elemental silicon (Si), Bi on a lattice site paired with C on a lattice site, lowest-energy configuration for each charge state by HSE -> relaxation volume in charge state +1 with the Fermi level at the valence band maximum -7.9 Å^3, relaxation volume for q = +1, EF at the CBM -10.7 Å^3, dE_f/dε_∥ ((001) biaxial strain, tension positive, charge state +1, EF = E_VBM) 61 meV/%, lowest slope of formation energy vs. tensile strain among defect orientations, uniaxial stress along [110], charge +1, Fermi level at the valence band maximum 19 meV/%, max ∂E_form/∂ε for [110] uniaxial stress, tension positive, maximum taken over orientations, charge state q = +1, εF = VBM 38 meV/%
beta-trisilicon tetranitride, Sc substituting for Si, charge 0, spin 1/2, about Cs symmetry, nucleus: Sc with 4 N at 1.97 to 2.06 Å, part of the defect, 2.06 Å from the atom with the most spin by DD-PBE0 on HSE06 geometries -> spin density integrated over the atom's Voronoi cell -0.006 electrons
In/Ta-substituted SrZrO3 in the perovskite structure (1 Zr-site In and 1 Zr-site Ta per 8 f.u.), lowest-energy arrangement among those sampled, no residual stress, space group P-1, pseudocubic axes a ≤ b ≤ c, single domain, 0 K, constant-strain conditions by LDA (remark: the same calculation in r2SCAN+rVV10 missed its lab check) -> smallest principal static dielectric constant εs,min 28.9, intermediate principal value of the static permittivity tensor 32.9, static relative permittivity εr (maximum principal value) 35.9
a-InGaZnO4 with 6.9 surface OH sites per nm², band of the Hf-O stretch of OH bonded to Hf and In (mixed with the bend of OH bonded to Ga and In; one mode per cell) at the reacting site before the step O-H* + O-HfCl3* → (O)2HfCl2* + HCl (earlier: HfCl4 binds at O-H and loses Cl as HCl), cell area 1.2 nm² by GGA-PBEsol (remark: not checked against measurements; one small patch, and a learned potential made the glass) -> integrated IR absorption intensity per cell, polarised along the surface normal 1.6 km/mol